Calculated properties

Lanthanum substituting for aluminum in alpha-aluminum oxide (R-3c, #167) (charge +2, spin 1, about C1 symmetry, nucleus: O with 3 Al at 1.87 to 1.95 Å, 1 O at 2.12 Å and 1 La at 2.22 Å, 2.12 Å from the atom with the most spin) was studied in DD-PBE0 on HSE06 geometries, where its isotropic hyperfine parameter a for ¹⁷O equals -38.5 MHz, its axial component of the ¹⁷O hyperfine tensor, (A∥ − A_iso)/2 equals -27.7 MHz, its oxygen-17 quadrupole coupling constant (QCC) equals -4.82 MHz and its atomic spin population (Voronoi partitioning) equals 0.321 electrons.
the reaction CH3C(CH)N* + O* → CH3C(C)N* + OH* on Mo(321) was studied in harmonic transition-state theory on rev-vdW-DF2 (remark: this method missed its lab check on barriers), where its common logarithm of the rate constant of the forward reaction in s⁻¹ per site, at 200 °C and unit coverages equals -0.2, its common logarithm of the rate constant of the forward reaction in s⁻¹ per site, at 300 °C and unit coverages equals 2.0, its common logarithm of the rate constant of the forward reaction in s⁻¹ per site, at 400 °C and unit coverages equals 3.6 and its log10 of the reverse rate coefficient in s⁻¹ per surface site at 300 °C, for unit coverages of the reacting species equals 6.2.